Relaxed structures from a DFT study of interstitial N in Al2O3 (R-3c)

They can include metastable forms and reference structures, such as a clean host or a free molecule. Learned potentials proposed many of the starting structures, and made any amorphous part.

A periodic cell (Al76NO114, charge +1, net moment 2 μB), relaxed in HSE06:
191
Lattice="4.7596 10.9917 -4.3321 7.1393 -9.6178 -4.3321 -11.8989 -1.374 -4.3321" pbc="T T T"
Al 0.006 -0.009 -11.061
Al -2.383 1.375 -10.575
Al 2.38 1.369 -10.589
Al 0.004 -2.752 -10.533
O -3.104 -5.378 -9.751
O -3.105 -2.855 -9.762
O 4.033 -1.266 -9.751
O 1.456 -0.011 -9.756
O 1.651 2.853 -9.754
O -0.92 4.113 -9.752
O -0.921 -4.125 -9.742
O 1.657 -2.872 -9.738
O -0.731 -1.266 -9.745
O -3.31 -0.003 -9.742
O 6.223 -0.002 -9.749
O -0.725 1.256 -9.745
O 4.032 1.256 -9.75
O -3.104 2.853 -9.747
O -3.102 5.369 -9.749
Al -4.756 -5.48 -8.905
Al 0.008 -5.503 -8.898
Al -2.387 -1.375 -8.9
Al 2.384 -1.379 -8.905
Al 7.123 -1.382 -8.913
Al -4.743 2.733 -8.899
Al 0.003 2.743 -8.909
Al 4.755 2.745 -8.906
Al -2.385 6.853 -8.908
Al -4.753 -8.228 -8.428
Al -2.377 -4.128 -8.423
Al 2.382 -4.129 -8.41
Al -4.764 -0.008 -8.415
Al -0.002 -0.001 -8.419
Al 4.756 -0.002 -8.424
Al -2.373 4.112 -8.424
Al 2.38 4.118 -8.426
Al -4.738 8.238 -8.423
Al 9.418 0.006 -8.305
O -3.845 -9.633 -7.599
O -6.408 -8.358 -7.589
O -1.652 -8.36 -7.582
O -4.028 -6.755 -7.585
O 0.732 -6.763 -7.574
O -6.217 -5.497 -7.582
O -1.455 -5.501 -7.583
O 3.304 -5.497 -7.574
O -4.031 -4.234 -7.588
O 0.73 -4.239 -7.58
O 5.487 -4.227 -7.588
O -6.417 -2.644 -7.583
O -1.653 -2.64 -7.586
O 3.106 -2.639 -7.58
O 7.874 -2.62 -7.596
O -3.839 -1.38 -7.582
O 0.919 -1.379 -7.583
O 5.676 -1.378 -7.587
O 10.461 -1.377 -7.604
O -6.412 -0.121 -7.578
O -1.653 -0.119 -7.579
O 3.105 -0.117 -7.589
O 7.818 -0.108 -7.557
O -4.024 1.472 -7.576
O 0.728 1.482 -7.586
O 5.483 1.483 -7.581
O -6.203 2.709 -7.571
O -1.453 2.741 -7.581
O 3.302 2.742 -7.59
O 8.058 2.743 -7.587
O -4.021 3.991 -7.575
O 0.729 4.007 -7.588
O 5.487 4.003 -7.581
O -1.651 5.601 -7.584
O 3.109 5.602 -7.579
O -3.837 6.854 -7.575
O 0.916 6.869 -7.581
O -6.393 8.078 -7.575
O -1.66 8.125 -7.587
O -4.033 9.726 -7.584
O 10.215 1.49 -7.531
O -6.396 5.508 -7.527
Al 2.379 1.372 -6.756
Al -7.132 -6.874 -6.742
Al -2.379 -6.872 -6.74
Al 2.382 -6.87 -6.736
Al -4.766 -2.754 -6.749
Al -0.002 -2.756 -6.746
Al 9.519 -2.756 -6.739
Al 4.756 -2.746 -6.741
Al -7.138 1.354 -6.729
Al -2.376 1.368 -6.739
Al 7.118 1.393 -6.717
Al -4.73 5.467 -6.712
Al -0.001 5.489 -6.749
Al 4.763 5.477 -6.737
Al -2.382 9.613 -6.741
Al 2.362 -9.608 -6.254
Al -4.761 -5.504 -6.261
Al 0 -5.501 -6.255
Al 4.747 -5.483 -6.257
Al -7.141 -1.379 -6.261
Al -2.389 -1.383 -6.264
Al 2.382 -1.378 -6.262
Al 0.002 2.749 -6.264
Al 4.756 2.733 -6.263
Al -9.5 2.754 -6.255
Al 2.382 6.848 -6.261
Al 7.155 6.846 -6.263
Al -2.38 6.867 -6.263
Al 7.125 -1.375 -6.249
Al -4.753 2.732 -6.249
O 4.024 9.045 -5.716
O -10.204 -1.456 -5.452
O 4.063 -9.762 -5.418
O 1.653 -8.134 -5.41
O 6.417 -8.032 -5.448
O -0.924 -6.873 -5.416
O 3.836 -6.869 -5.417
O -3.11 -5.614 -5.419
O 1.649 -5.609 -5.409
O 6.41 -5.564 -5.426
O -5.494 -4.02 -5.42
O -0.728 -4.013 -5.422
O 4.025 -4.007 -5.415
O -8.062 -2.757 -5.418
O -3.314 -2.756 -5.426
O 1.452 -2.746 -5.412
O 6.213 -2.743 -5.417
O -5.496 -1.495 -5.423
O -0.734 -1.491 -5.421
O 4.027 -1.489 -5.418
O -7.859 0.111 -5.413
O -3.104 0.099 -5.401
O 1.654 0.116 -5.43
O 6.404 0.11 -5.408
O -10.433 1.391 -5.42
O -5.677 1.366 -5.407
O -0.923 1.368 -5.418
O 3.838 1.364 -5.423
O -7.857 2.633 -5.411
O -3.104 2.626 -5.409
O 1.658 2.641 -5.433
O 6.409 2.631 -5.413
O -5.474 4.218 -5.399
O -0.726 4.234 -5.42
O 4.03 4.192 -5.409
O -3.296 5.491 -5.412
O 1.456 5.498 -5.42
O 6.225 5.473 -5.409
O 4.037 6.661 -5.386
O -0.726 6.759 -5.424
O 6.448 8.319 -5.385
O 1.681 8.385 -5.415
N 4.033 10.13 -5.104
Al 4.764 -8.225 -4.577
Al -2.385 -4.131 -4.59
Al 2.375 -4.122 -4.573
Al -9.502 0.016 -4.566
Al -4.771 -0.008 -4.583
Al 0.005 -0.009 -4.631
Al 4.758 -0.01 -4.573
Al -2.375 4.12 -4.574
Al 2.368 4.119 -4.579
Al 4.898 7.996 -4.454
Al 2.376 -6.872 -4.089
Al -4.785 -2.774 -4.116
Al 4.756 -2.754 -4.094
Al 0.002 -2.744 -4.104
Al -7.134 1.375 -4.085
Al -2.379 1.378 -4.09
Al 2.409 1.39 -4.121
Al 4.754 5.389 -4.085
Al -0.005 5.511 -4.104
O -1.687 -2.871 -3.303
O -4.08 -1.271 -3.275
O 0.747 -1.214 -3.265
O 3.303 0.003 -3.259
O 0.741 1.36 -3.308
O -1.653 2.874 -3.258
O 0.93 4.157 -3.261
O 3.108 -5.388 -3.248
O 0.913 -4.114 -3.235
O 3.105 -2.866 -3.249
O -6.222 0 -3.245
O -1.439 -0.009 -3.222
O -4.024 1.248 -3.235
O 3.113 2.861 -3.249
O 3.113 5.372 -3.241
Al -2.48 -1.391 -2.521
Al 2.395 -1.379 -2.417
Al -0.011 2.853 -2.416
Al 0.143 0.25 -2.049

A periodic cell (Al76NO114, charge -1), relaxed in HSE06:
191
Lattice="4.7596 10.9917 -4.3321 7.1393 -9.6178 -4.3321 -11.8989 -1.374 -4.3321" pbc="T T T"
Al -0.006 -0.022 -11.1
Al 0 -2.757 -10.552
Al -2.37 1.372 -10.594
Al 2.374 1.368 -10.592
O -0.728 -1.266 -9.751
O 1.457 -0.012 -9.757
O 1.653 2.858 -9.755
O -0.904 4.118 -9.752
O -3.104 -5.384 -9.743
O -0.916 -4.133 -9.73
O -3.099 -2.863 -9.749
O 1.656 -2.872 -9.731
O 4.03 -1.265 -9.742
O -3.299 -0.003 -9.747
O 6.2 0.005 -9.749
O -0.718 1.26 -9.75
O 4.023 1.262 -9.746
O -3.087 2.852 -9.744
O -3.071 5.364 -9.744
O -5.319 6.904 -9.66
Al -4.756 -5.483 -8.906
Al 0.006 -5.502 -8.888
Al -2.378 -1.376 -8.905
Al 2.381 -1.376 -8.897
Al 7.149 -1.36 -8.913
Al -4.728 2.724 -8.904
Al 0.009 2.744 -8.913
Al 4.746 2.752 -8.901
Al -2.37 6.865 -8.901
Al -4.766 -8.236 -8.435
Al -2.375 -4.122 -8.42
Al 2.375 -4.118 -8.405
Al -4.758 -0.009 -8.431
Al 0.004 0 -8.435
Al 4.759 -0.002 -8.426
Al 9.543 -0.001 -8.437
Al -2.363 4.124 -8.424
Al 2.386 4.134 -8.417
Al -4.737 8.225 -8.419
O -3.843 -9.63 -7.596
O -1.657 -8.36 -7.58
O -6.41 -8.342 -7.586
O -4.031 -6.757 -7.584
O 0.721 -6.752 -7.573
O -6.214 -5.493 -7.583
O -1.461 -5.498 -7.575
O 3.299 -5.481 -7.571
O -4.031 -4.234 -7.587
O 0.726 -4.23 -7.569
O 5.489 -4.217 -7.584
O -6.408 -2.641 -7.586
O -1.65 -2.636 -7.582
O 3.109 -2.633 -7.575
O 7.876 -2.635 -7.576
O -3.838 -1.377 -7.593
O 0.921 -1.375 -7.581
O 5.687 -1.369 -7.582
O 10.479 -1.414 -7.578
O -6.407 -0.122 -7.582
O -1.648 -0.112 -7.595
O 3.109 -0.114 -7.585
O 7.88 -0.113 -7.58
O -4.02 1.479 -7.588
O 0.736 1.488 -7.597
O 5.493 1.48 -7.583
O -6.198 2.703 -7.561
O 3.302 2.739 -7.589
O -1.448 2.754 -7.594
O 8.05 2.773 -7.566
O -4.013 3.997 -7.572
O 0.738 4.012 -7.582
O 5.484 4 -7.575
O -1.636 5.606 -7.576
O 3.117 5.61 -7.572
O 0.906 6.867 -7.595
O -6.389 8.079 -7.572
O -1.645 8.135 -7.577
O -4.032 9.724 -7.578
O 10.221 1.515 -7.548
O -6.378 5.506 -7.521
O -3.809 6.861 -7.548
Al -2.366 1.375 -6.757
Al -7.125 -6.873 -6.739
Al -2.384 -6.872 -6.736
Al 2.374 -6.854 -6.734
Al 9.53 -2.76 -6.74
Al -4.76 -2.747 -6.742
Al -0.006 -2.745 -6.699
Al 4.762 -2.737 -6.737
Al -7.143 1.349 -6.726
Al 2.376 1.372 -6.743
Al 7.155 1.374 -6.746
Al -4.723 5.474 -6.71
Al 0.026 5.513 -6.738
Al 4.761 5.459 -6.708
Al -2.385 9.614 -6.736
Al 2.331 -9.585 -6.259
Al -4.757 -5.494 -6.259
Al 4.75 -5.478 -6.254
Al -7.139 -1.38 -6.258
Al -2.386 -1.37 -6.262
Al 7.15 -1.373 -6.264
Al -9.515 2.741 -6.252
Al -4.757 2.736 -6.252
Al 4.77 2.707 -6.256
Al 0.006 2.764 -6.271
Al -2.367 6.872 -6.254
Al -0.01 -5.484 -6.242
Al 2.371 -1.372 -6.249
Al 7.172 6.836 -6.245
Al 2.448 6.924 -6.233
O 4.258 8.703 -5.849
O -0.92 1.401 -5.458
O 3.906 -9.635 -5.409
O 1.617 -8.101 -5.42
O 6.393 -8.044 -5.435
O -0.931 -6.867 -5.411
O 3.822 -6.844 -5.413
O -3.11 -5.607 -5.417
O 1.641 -5.591 -5.401
O 6.41 -5.569 -5.425
O -5.491 -4.011 -5.422
O -0.733 -4.009 -5.41
O 4.025 -3.999 -5.41
O -8.031 -2.74 -5.405
O -3.328 -2.745 -5.447
O 1.451 -2.739 -5.403
O 6.218 -2.739 -5.416
O -10.229 -1.496 -5.422
O -5.493 -1.481 -5.42
O -0.736 -1.477 -5.431
O 4.028 -1.485 -5.416
O -7.868 0.108 -5.411
O -3.126 0.127 -5.449
O 1.646 0.13 -5.432
O 6.413 0.105 -5.418
O 3.838 1.349 -5.419
O -10.44 1.38 -5.41
O -5.687 1.368 -5.413
O -7.864 2.629 -5.403
O 1.652 2.638 -5.422
O 6.422 2.617 -5.412
O -3.105 2.651 -5.423
O 4.042 4.126 -5.389
O -5.473 4.218 -5.392
O -0.721 4.246 -5.418
O 6.253 5.445 -5.407
O -3.294 5.498 -5.404
O 1.469 5.508 -5.415
O -0.725 6.767 -5.409
O 1.635 8.361 -5.417
O 4.042 6.518 -5.331
Al 4.739 -8.235 -4.584
Al -2.395 -4.11 -4.578
Al 2.362 -4.102 -4.56
Al -9.521 -0.008 -4.575
Al -4.762 0.003 -4.578
Al -0.021 0.019 -4.601
Al 4.762 -0.01 -4.57
Al -2.37 4.137 -4.569
Al 2.376 4.116 -4.579
Al 4.91 8.02 -4.461
Al 2.371 -6.86 -4.088
Al 4.756 -2.75 -4.092
Al -4.757 -2.745 -4.094
Al -7.146 1.378 -4.086
Al -2.402 1.411 -4.125
Al 2.381 1.366 -4.093
Al 4.759 5.38 -4.071
Al 0.008 5.511 -4.099
Al -0.036 -2.713 -3.992
O -1.766 -2.841 -3.359
O -1.482 0.063 -3.368
O -4.061 -1.234 -3.265
O 0.768 -1.19 -3.307
O -4.055 1.292 -3.275
O 0.726 1.309 -3.256
O -1.662 2.89 -3.263
O 0.922 4.133 -3.254
O 3.112 -5.379 -3.243
O 0.914 -4.116 -3.209
O 3.112 -2.861 -3.247
O -6.237 0.008 -3.244
O 3.307 -0.006 -3.246
O 3.105 2.84 -3.235
O 3.112 5.341 -3.216
Al 2.374 -1.385 -2.392
Al -2.417 -1.273 -2.436
Al -0.015 2.791 -2.414
Al 0.018 0.1 -1.955
N -1.093 -1.064 -1.121
